Computed values

An O atom (bonded to 2 Ga and 1 Zn; 2.93 Å from the defect) at interstitial H (charge +1; as a hydroxyl; nearest metals Ga at 2.4 Å, Zn at 2.5 Å, Ga at 2.5 Å, Ga at 2.6 Å and Zn at 3.3 Å) in amorphous Ga-Zn oxide (Ga:Zn = 2:1) was studied in DFT (r2SCAN) (remark: such values missed their lab check; a learned potential made the glass), where its oxygen-17 quadrupolar coupling C_Q equals 5.42 MHz and its η (EFG) equals 0.75.
An O atom (bonded to 1 In and 2 Ga; 2.60 Å from the defect) at an O vacancy (charge +2; the missing O was bonded to 2 In and 2 Ga; nearest metals Ga at 1.7 Å, Ga at 2.2 Å, In at 2.5 Å, In at 2.9 Å and Ga at 3.1 Å) in amorphous In-Ga-O with In:Ga = 1:5 was studied in DFT (r2SCAN) (remark: such values missed their lab check; a learned potential made the glass; includes a lasting rearrangement of the glass), where its oxygen-17 quadrupolar coupling C_Q equals 5.78 MHz and its η (EFG) equals 0.62.
An O atom (bonded to 2 In and 1 Ga; 3.41 Å from the defect) at an O vacancy holding one H (charge +1; as H on metal; the missing O was bonded to 3 In and 1 Ga; nearest metals In at 2.0 Å, In at 2.1 Å, Ga at 2.4 Å, In at 2.6 Å and In at 3.8 Å) in amorphous In-Ga-O with In:Ga = 1:1 was studied in DFT (r2SCAN) (remark: such values missed their lab check; a learned potential made the glass), where its oxygen-17 quadrupolar coupling C_Q equals 5.05 MHz and its η (EFG) equals 0.05.
An O atom (bonded to 3 Ga; 2.99 Å from the defect) at an O vacancy holding one H (charge -1; as H on metal; the missing O was bonded to 3 Ga; nearest metals Ga at 1.5 Å, Ga at 1.7 Å, Ga at 2.0 Å, Ga at 3.1 Å and Ga at 3.3 Å) in Ga2O3 (amorphous) was studied in LAK on r²SCAN geometries (remark: such values missed their lab check; a learned potential made the glass; metals trap two of the electrons), where its oxygen-17 quadrupolar coupling C_Q equals 5.08 MHz.
An O atom (bonded to 1 In and 2 Ga; 2.56 Å from the defect) at an O vacancy holding one H (charge -1; as H on metal; the missing O was bonded to 1 In, 1 Ga and 1 Zn; nearest metals Ga at 1.7 Å, Zn at 1.7 Å, In at 2.4 Å, Ga at 2.6 Å and In at 2.9 Å) in InGaZnO4 (amorphous) was studied in HSE06 on r²SCAN geometries (remark: such values missed their lab check; a learned potential made the glass; it may ionize in a larger cell; metals trap two of the electrons, and in HSE06 such forms are almost never as stable as charge +1), where its oxygen-17 quadrupolar coupling C_Q equals 5.83 MHz.
Within LAK on r²SCAN geometries, an O atom (bonded to 3 In and 1 Ga; 3.82 Å from the defect) at an O vacancy holding one H (charge +1; as H on metal; the missing O was bonded to 3 In; nearest metals In at 2.0 Å, In at 2.5 Å, In at 3.2 Å, In at 3.3 Å and Ga at 3.5 Å) in a-In–Ga–Zn–O with cation ratio In:Ga:Zn = 3:2:1 (remark: such values missed their lab check; a learned potential made the glass) is found to have an oxygen-17 quadrupolar coupling C_Q of 2.89 MHz.
An O atom (bonded to 1 In and 3 Zn; 2.59 Å from the defect) at interstitial H (charge -1; as H on metal; nearest metals Zn at 1.7 Å, Zn at 1.7 Å, Zn at 2.6 Å, In at 2.6 Å and In at 3.3 Å) in amorphous In-Zn-O with In:Zn = 1:5 was studied in DFT (r2SCAN) (remark: such values missed their lab check; a learned potential made the glass; usually not the lowest form at this charge), where its oxygen-17 quadrupolar coupling C_Q equals -2.75 MHz and its η (EFG) equals 0.81.
Within LAK on r²SCAN geometries, an O atom (bonded to 1 In, 1 Ga and 1 Zn; 2.76 Å from the defect) at an O vacancy holding one H (charge -1; as H on metal; the missing O was bonded to 1 In, 1 Ga and 1 Zn; nearest metals Zn at 1.5 Å, Ga at 1.8 Å, In at 2.0 Å, Ga at 2.7 Å and Zn at 3.5 Å) in amorphous In-Ga-Zn oxide (In:Ga:Zn = 2:1:1) (remark: such values missed their lab check; a learned potential made the glass; the structure isn't a minimum in HSE06; it may ionize in a larger cell; metals trap two of the electrons, and in HSE06 such forms are almost never as stable as charge +1) is found to have an oxygen-17 quadrupolar coupling C_Q of 3.64 MHz.
Within r²SCAN with semicore states, an O atom (bonded to 3 Ga at 1.81 to 2.00 Å) in amorphous Ga-Zn-O with Ga:Zn = 5:1 (defect-free, quenched sample 8) (remark: such values missed their lab check; a learned potential made the glass) is found to have an oxygen-17 quadrupolar coupling C_Q of 5.07 MHz.
An O atom (bonded to 1 In, 1 Ga and 1 Zn at 1.85 to 2.13 Å) in a-In–Ga–Zn–O with cation ratio In:Ga:Zn = 2:1:3 (defect-free, quenched sample 7) was studied in LAK on r²SCAN geometries (remark: such values missed their lab check; a learned potential made the glass), where its oxygen-17 quadrupolar coupling C_Q equals 4.99 MHz.
An O atom (bonded to 2 In and 1 Zn at 1.91 to 2.05 Å) in a-In–Ga–Zn–O with cation ratio In:Ga:Zn = 1:1:2 (defect-free, quenched sample 8) was studied in r²SCAN with semicore states (remark: such values missed their lab check; a learned potential made the glass), where its oxygen-17 quadrupolar coupling C_Q equals 5.54 MHz.
Within LAK on r²SCAN geometries, an O atom (bonded to 1 Ga and 2 Zn at 1.83 to 1.93 Å) in a-In–Ga–Zn–O with cation ratio In:Ga:Zn = 1:3:6 (defect-free, quenched sample 7) (remark: such values missed their lab check; a learned potential made the glass) is found to have an oxygen-17 quadrupolar coupling C_Q of 3.79 MHz.
An O atom (bonded to 3 In and 1 Zn; 2.70 Å from the defect) at an O vacancy holding one H (charge +1; as H on metal; the missing O was bonded to 5 Zn; nearest metals Zn at 1.9 Å, Zn at 2.0 Å, Zn at 2.1 Å, Zn at 2.4 Å and Zn at 2.5 Å) in amorphous In-Zn oxide (In:Zn = 1:2) was studied in HSE06 on r²SCAN geometries (remark: such values missed their lab check; a learned potential made the glass), where its oxygen-17 quadrupolar coupling C_Q equals 2.29 MHz.
Within LAK on r²SCAN geometries, an O atom (bonded to 1 In and 2 Ga; 2.36 Å from the defect) at an O vacancy with one H 2.6 Å away (charge -1; as H on metal; the missing O was bonded to 3 In; the metals nearest to the vacant site are In at 1.5 Å, In at 2.0 Å, In at 2.3 Å, Ga at 3.1 Å and Zn at 3.2 Å) in a-In–Ga–Zn–O with cation ratio In:Ga:Zn = 2:3:1 (remark: such values missed their lab check; a learned potential made the glass; metals trap two of the electrons, and in HSE06 such forms are almost never as stable as charge +1) is found to have an oxygen-17 quadrupolar coupling C_Q of 4.86 MHz.
Within DFT (r2SCAN), an O atom (bonded to 2 In and 2 Zn; 3.17 Å from the defect) at interstitial H (charge -1; as a hydroxyl; nearest metals Zn at 2.4 Å, Zn at 2.5 Å, In at 2.7 Å, In at 2.8 Å and In at 3.0 Å) in amorphous In-Zn-O with In:Zn = 2:1 (remark: such values missed their lab check; a learned potential made the glass; metals trap two of the electrons, and in HSE06 such forms are almost never as stable as charge +1; includes a lasting rearrangement of the glass) is found to have an oxygen-17 quadrupolar coupling C_Q of 2.18 MHz and a η (EFG) of 0.29.
Within HSE06 on r²SCAN geometries, an O atom (bonded to 1 In and 3 Zn; 3.05 Å from the defect) at an O vacancy (charge +2; the missing O was bonded to 1 In and 3 Zn; nearest metals Zn at 2.4 Å, In at 2.4 Å, Zn at 2.5 Å, Zn at 2.7 Å and Zn at 2.9 Å) in amorphous In-Zn-O with In:Zn = 1:3 (remark: such values missed their lab check; a learned potential made the glass) is found to have an oxygen-17 quadrupolar coupling C_Q of 3.25 MHz.
Within HSE06 on r²SCAN geometries, an O atom (bonded to 2 Ga and 1 Zn; 3.69 Å from the defect) at an O vacancy holding one H (charge -1; as H on metal; the missing O was bonded to 1 In, 1 Ga and 1 Zn; nearest metals Zn at 2.2 Å, Ga at 2.2 Å, In at 2.5 Å, Ga at 2.8 Å and Zn at 3.1 Å) in a-In–Ga–Zn–O with cation ratio In:Ga:Zn = 1:4:1 (remark: such values missed their lab check; a learned potential made the glass; it may ionize in a larger cell; metals trap two of the electrons, and in HSE06 such forms are almost never as stable as charge +1) is found to have an oxygen-17 quadrupolar coupling C_Q of 6.39 MHz.
An O atom (bonded to 3 In; to 4 In without the defect; 3.77 Å from the defect) at an O vacancy (charge +2; the missing O was bonded to 3 In and 1 Zn; nearest metals Zn at 1.8 Å, In at 2.5 Å, In at 2.7 Å, In at 2.7 Å and Zn at 3.0 Å) in amorphous In-Zn oxide (In:Zn = 1:1) was studied in HSE06 on r²SCAN geometries (remark: such values missed their lab check; a learned potential made the glass; includes a lasting rearrangement of the glass), where its oxygen-17 quadrupolar coupling C_Q equals 3.49 MHz.
Within LAK on r²SCAN geometries, an O atom (bonded to 1 In and 2 Ga; 2.97 Å from the defect) at an O vacancy (charge 0; the missing O was bonded to 1 In, 1 Ga and 1 Zn; nearest metals Ga at 1.7 Å, Zn at 1.7 Å, In at 2.9 Å, Ga at 3.1 Å and Ga at 3.2 Å) in a-In–Ga–Zn–O with cation ratio In:Ga:Zn = 1:2:1 (remark: such values missed their lab check; a learned potential made the glass; includes a lasting rearrangement of the glass) is found to have an oxygen-17 quadrupolar coupling C_Q of 5.51 MHz.
An O atom (bonded to 3 Ga; 3.18 Å from the defect) at an O vacancy holding one H (charge -1; as H on metal; the missing O was bonded to 2 In and 1 Ga; nearest metals In at 1.9 Å, In at 1.9 Å, Ga at 1.9 Å, In at 3.3 Å and Ga at 3.5 Å) in amorphous In-Ga oxide (In:Ga = 1:2) was studied in LAK on r²SCAN geometries (remark: such values missed their lab check; a learned potential made the glass; metals trap two of the electrons, and in HSE06 such forms are almost never as stable as charge +1), where its oxygen-17 quadrupolar coupling C_Q equals 4.03 MHz.
An O atom (bonded to 2 In and 1 Zn; 3.92 Å from the defect) at an O vacancy holding two H (charge 0; as one H on metal and a hydroxyl; the missing O was bonded to 2 In and 1 Ga; nearest metals Ga at 1.9 Å, In at 2.3 Å, In at 2.5 Å, Zn at 3.2 Å and Zn at 3.8 Å) in a-In–Ga–Zn–O with cation ratio In:Ga:Zn = 5:1:6 was studied in DFT (r2SCAN) (remark: such values missed their lab check; a learned potential made the glass; it may ionize in a larger cell; the sign means little, as η is near 1), where its oxygen-17 quadrupolar coupling C_Q equals 4.68 MHz and its η (EFG) equals 0.91.
An O atom (bonded to 2 Ga and 1 Zn; 3.83 Å from the defect) at interstitial H (charge -1; as a hydroxyl; nearest metals Zn at 2.3 Å, Zn at 2.4 Å, Zn at 2.6 Å, Zn at 2.7 Å and Ga at 3.0 Å) in amorphous Ga-Zn oxide (Ga:Zn = 1:2) was studied in DFT (r2SCAN) (remark: such values missed their lab check; a learned potential made the glass; metals trap two of the electrons, and in HSE06 such forms are almost never as stable as charge +1; includes a lasting rearrangement of the glass), where its oxygen-17 quadrupolar coupling C_Q equals 5.07 MHz and its η (EFG) equals 0.42.
Within LAK on r²SCAN geometries, an O atom (bonded to 2 Ga and 1 Zn at 1.83 to 1.97 Å) in amorphous Ga-Zn-O with Ga:Zn = 1:1 (defect-free, quenched sample 4) (remark: such values missed their lab check; a learned potential made the glass) is found to have an oxygen-17 quadrupolar coupling C_Q of 4.41 MHz.
An O atom (bonded to 1 In, 1 Ga and 2 Zn; 3.15 Å from the defect) at an O vacancy with one H 3.4 Å away (charge -1; as H on metal; the missing O was bonded to 2 In, 1 Ga and 1 Zn; the metals nearest to the vacant site are In at 1.9 Å, In at 1.9 Å, In at 2.5 Å, Zn at 2.5 Å and Ga at 3.3 Å) in a-In–Ga–Zn–O with cation ratio In:Ga:Zn = 3:1:1 was studied in HSE06 on r²SCAN geometries (remark: such values missed their lab check; a learned potential made the glass; metals trap two of the electrons, and in HSE06 such forms are almost never as stable as charge +1), where its oxygen-17 quadrupolar coupling C_Q equals 2.59 MHz.